Computed values

r2SCAN+rVV10 gives Ba₂MgS₅Zr (Cmc2₁, no. 36) a largest phonon frequency in the Brillouin zone of 428 cm-1, a highest long-wavelength LO phonon frequency ωLO of 428 cm-1, a ⟨ωph⟩ of 188 cm-1, a Debye temperature from the first moment of the phonon density of states of 361 K, a largest frequency gap in the phonon band structure of 9 cm-1 and a zero-point vibrational energy (ZPVE) of 35.0 meV/atom. r2SCAN+rVV10 gives SrCa5Te6 (C2/m) a largest phonon frequency in the Brillouin zone of 224 cm-1, a highest long-wavelength LO phonon frequency ωLO of 224 cm-1, a ⟨ωph⟩ of 121 cm-1, a Debye temperature from the first moment of the phonon density of states of 232 K, a largest frequency gap in the phonon band structure of 10 cm-1 and a zero-point vibrational energy (ZPVE) of 22.5 meV/atom. r2SCAN+U gives Ca₅CoO₆ (C2/m, no. 12) a largest phonon frequency in the Brillouin zone of 561 cm-1, a highest long-wavelength LO phonon frequency ωLO of 561 cm-1, a ⟨ωph⟩ of 291 cm-1, a Debye temperature from the first moment of the phonon density of states of 559 K, a largest frequency gap in the phonon band structure of 0 cm-1 and a zero-point vibrational energy (ZPVE) of 54.2 meV/atom. r2SCAN+rVV10 predicts that Bi₂Sn₂Te₅ (P-3m1, no. 164) (remark: may be too low, without LO-TO splitting) has a largest phonon frequency in the Brillouin zone of 160 cm-1. r²SCAN predicts that CsGaO₄Ti (Cm, no. 8) has a largest phonon frequency in the Brillouin zone of 964 cm-1, a highest long-wavelength LO phonon frequency ωLO of 964 cm-1, a ⟨ωph⟩ of 334 cm-1, a Debye temperature from the first moment of the phonon density of states of 641 K, a largest frequency gap in the phonon band structure of 152 cm-1 and a zero-point vibrational energy (ZPVE) of 62.2 meV/atom. r²SCAN predicts that LiBeP (P4/nmm) has a largest phonon frequency in the Brillouin zone of 642 cm-1, a highest long-wavelength LO phonon frequency ωLO of 638 cm-1, a ⟨ωph⟩ of 333 cm-1, a Debye temperature from the first moment of the phonon density of states of 639 K, a largest frequency gap in the phonon band structure of 0 cm-1 and a zero-point vibrational energy (ZPVE) of 61.9 meV/atom. r²SCAN predicts that Mn5Si3-type Si₃V₅ has a largest phonon frequency in the Brillouin zone of 490 cm-1, a ⟨ωph⟩ of 286 cm-1, a Debye temperature from the first moment of the phonon density of states of 549 K, a largest frequency gap in the phonon band structure of 20 cm-1, a zero-point vibrational energy (ZPVE) of 53.2 meV/atom and a constant-volume specific heat (Cv, 298 K) of 0.497 kJ/(kg K). Experiment gives Si3V5 (I4/mcm) a Debye temperature of 345 K (film, Bloch-Grüneisen fit with parallel resistor, resistivity fit). r²SCAN gives HoPtSb (F-43m, no. 216) a largest phonon frequency in the Brillouin zone of 175 cm-1, a highest long-wavelength LO phonon frequency ωLO of 153 cm-1, a ⟨ωph⟩ of 117 cm-1, a Debye temperature from the first moment of the phonon density of states of 225 K, a largest frequency gap in the phonon band structure of 0 cm-1 and a zero-point vibrational energy (ZPVE) of 21.8 meV/atom. r²SCAN predicts that MnAl12 (Im-3) has a largest phonon frequency in the Brillouin zone of 369 cm-1, a ⟨ωph⟩ of 241 cm-1, a Debye temperature from the first moment of the phonon density of states of 463 K, a largest frequency gap in the phonon band structure of 0 cm-1, a zero-point vibrational energy (ZPVE) of 44.9 meV/atom and a constant-volume specific heat (Cv, 298 K) of 0.760 kJ/(kg K). r2SCAN+rVV10 gives C₄H₁₀N₂O₁₀Zn (C2/c, no. 15) a largest phonon frequency in the Brillouin zone of 3395 cm-1, a highest long-wavelength LO phonon frequency ωLO of 3395 cm-1, a ⟨ωph⟩ of 1026 cm-1, a Debye temperature from the first moment of the phonon density of states of 1968 K, a largest frequency gap in the phonon band structure of 1499 cm-1 and a zero-point vibrational energy (ZPVE) of 190.7 meV/atom. r²SCAN gives Be₃(PO₄)₂·2H₂O (C2/c, no. 15) a largest phonon frequency in the Brillouin zone of 3686 cm-1, a highest long-wavelength LO phonon frequency ωLO of 3686 cm-1, a ⟨ωph⟩ of 809 cm-1, a Debye temperature from the first moment of the phonon density of states of 1551 K, a largest frequency gap in the phonon band structure of 1714 cm-1 and a zero-point vibrational energy (ZPVE) of 150.4 meV/atom. r²SCAN predicts that AlHNa₂O₉Si₃ (P-1, no. 2) has a largest phonon frequency in the Brillouin zone of 2419 cm-1, a highest long-wavelength LO phonon frequency ωLO of 2418 cm-1, a ⟨ωph⟩ of 546 cm-1, a Debye temperature from the first moment of the phonon density of states of 1048 K, a largest frequency gap in the phonon band structure of 1030 cm-1 and a zero-point vibrational energy (ZPVE) of 101.6 meV/atom. r²SCAN predicts that F₄SnZn (P1, no. 1) has a largest phonon frequency in the Brillouin zone of 536 cm-1, a highest long-wavelength LO phonon frequency ωLO of 529 cm-1, a ⟨ωph⟩ of 224 cm-1, a Debye temperature from the first moment of the phonon density of states of 430 K, a largest frequency gap in the phonon band structure of 0 cm-1 and a zero-point vibrational energy (ZPVE) of 41.7 meV/atom. r2SCAN+rVV10 predicts that GdKTe₂ (R-3m, no. 166) has a largest phonon frequency in the Brillouin zone of 168 cm-1, a highest long-wavelength LO phonon frequency ωLO of 168 cm-1, a ⟨ωph⟩ of 99 cm-1, a Debye temperature from the first moment of the phonon density of states of 191 K, a largest frequency gap in the phonon band structure of 0 cm-1 and a zero-point vibrational energy (ZPVE) of 18.5 meV/atom. r2SCAN+rVV10 gives Cl₃CuRb₂ (Pnma, no. 62) a largest phonon frequency in the Brillouin zone of 236 cm-1, a highest long-wavelength LO phonon frequency ωLO of 236 cm-1, a ⟨ωph⟩ of 117 cm-1, a Debye temperature from the first moment of the phonon density of states of 225 K, a largest frequency gap in the phonon band structure of 9 cm-1 and a zero-point vibrational energy (ZPVE) of 21.8 meV/atom. r²SCAN predicts that HgMgS₂ (Cm, no. 8) has a largest phonon frequency in the Brillouin zone of 388 cm-1, a highest long-wavelength LO phonon frequency ωLO of 388 cm-1, a ⟨ωph⟩ of 196 cm-1, a Debye temperature from the first moment of the phonon density of states of 376 K, a largest frequency gap in the phonon band structure of 27 cm-1 and a zero-point vibrational energy (ZPVE) of 36.5 meV/atom.